N on O's site near the interface of amorphous HfO2 on amorphous InGa3Zn2O8, 1.9 Å into the amorphous HfO2 from interface 1, at a site bonded to 3 Hf + 1 Zn
functional: HSE06
remark: one site in one model; a metastable level; includes a wider rearrangement of the stack; this method missed its lab check; includes rebonding
vertical charge transition level above the VBM of amorphous InGa3Zn2O8 (charge +2 → +1): 3.86 eV
E(q = +1, geometry of q = +2) − E(q = +1, relaxed geometry): 1.69 eV
vertical charge transition level above the VBM of amorphous InGa3Zn2O8 (charge +1 → +2): 0.60 eV
E(q = +2, geometry of q = +1) − E(q = +2, relaxed geometry): 1.57 eV
ΔQ (+2/+1): 9.9 amu^½ Å

zinc on the aluminum site near the interface of a-Al2O3 on a-InGa3Zn2O8, interface 2, depth 2.0 Å into a-Al2O3, 4 oxygen neighbors
functional: HSE06
remark: one site in one model; a metastable level; this method missed its lab check; includes rebonding
vertical charge transition level above the VBM of amorphous InGa3Zn2O8 (charge 0 → -1): 3.41 eV
E(q = -1, geometry of q = 0) − E(q = -1, relaxed geometry): 1.87 eV
ΔQ (0/-1): 9.1 amu^½ Å